First-principles data

| crystal | symmetry | system | theory | result |
|---|---|---|---|---|
| Ru₂TaVO₈ | Imm2 | - | LDA+U | density of states within about 0.4 eV of the Fermi level 0.412 states/eV per atom |
| Mn3Co | P63/mmc | Mo substituting for Mn, 1 in 18 | LDA | density of states within about 0.4 eV of the Fermi level 1.164 states/eV per atom |
| Sc₃NbO | R3̄m | Sn replacing Nb, 1/7 substitution | HSE06 | density of states within about 0.4 eV of the Fermi level 0.630 states/eV per atom |
| ordered Pt₂AgSe₃.₅S₀.₅ | C2 | far configuration | rev-vdW-DF2 | density of states within about 0.4 eV of the Fermi level 0.455 states/eV per atom |
| LuNi₄Cd | F4̄3m | neutral Lu vacancy, 24-atom supercell | PBEsol | density of states within about 0.4 eV of the Fermi level 1.088 states/eV per atom |
| CaLa4Te5 | I4/m | - | HSE06 | density of states within about 0.4 eV of the Fermi level 0.462 states/eV per atom |
| Sr₃Cu₄Al₂ | C2/m | Y replacing Sr (15-fold site), 1/9 substitution | r²SCAN | density of states within about 0.4 eV of the Fermi level 0.473 states/eV per atom |
| ScTaCr4 | F-43m | - | TM | density of states within about 0.4 eV of the Fermi level 0.664 states/eV per atom |
| Sc₂SbO₂ | I4/mmm | - | LDA | density of states within about 0.4 eV of the Fermi level 0.131 states/eV per atom |
| Cu3Au-type PdCu₃ | - | Bi replacing Pd, 1/8 substitution | PBEsol | density of states within about 0.4 eV of the Fermi level 0.317 states/eV per atom |
| MgScAu₂Si₂ | Amm2 | Sn replacing Si, 1/8 substitution | LDA | density of states within about 0.4 eV of the Fermi level 0.315 states/eV per atom |
| Sr₂CaAg₂Al₇ | C2/m | Zn replacing Al (6-fold site), 1/21 substitution | r²SCAN | density of states within about 0.4 eV of the Fermi level 0.384 states/eV per atom |
| Sr₃LaTaAl₃O₁₂ | Amm2 | neutral Al vacancy (site 2 of 2), 40-atom supercell | PBEsol | density of states within about 0.4 eV of the Fermi level 0.661 states/eV per atom |
| Sc3GeS2 | P-3m1 | Ta substituting for Sc (next to 6 S), 3.7% Ta | HSE06 | density of states within about 0.4 eV of the Fermi level 0.283 states/eV per atom |
| ZrNbNi₂Ge₄ | P4mm | - | r²SCAN | density of states within about 0.4 eV of the Fermi level 0.447 states/eV per atom; spin polarisation near the Fermi level -15.65 %; largest spin moment on one atom 0.497 μB |
| Ru₂Si | Pnma | Pd replacing Ru (site 2 of 2), 1/16 substitution | SG4 | density of states within about 0.4 eV of the Fermi level 0.774 states/eV per atom |